First-principles data

trigonal VHfTaC₃ (#164), P3̄m1 configuration, 17% heteroatomic pairs | DFT (PBEsol) (remark: doubtful: it includes the strain energy of another functional's geometry) | ΔE relative to the P3̄m1 ordered structure (33% unlike pairs): 14.24 meV atom⁻¹
trigonal Sn₃STe₂ (#156), P3m1 configuration, 33% heteroatomic pairs | PET-OMAD-S (machine-learned potential) | ΔE relative to the P3̄m1 ordered structure (33% unlike pairs): -0.001 meV atom⁻¹
trigonal Sc₂AlN₃ (#164), P3m1 configuration, 17% heteroatomic pairs | DFT (PBEsol) | ΔE relative to the P3̄m1 ordered structure (33% unlike pairs): 2.524 meV atom⁻¹
trigonal LaIn₂N₃ (#164), P3m1 configuration, 33% heteroatomic pairs | PBE+D4 (remark: doubtful: it includes the strain energy of another functional's geometry) | ΔE relative to the P3̄m1 ordered structure (33% unlike pairs): 3.288 meV atom⁻¹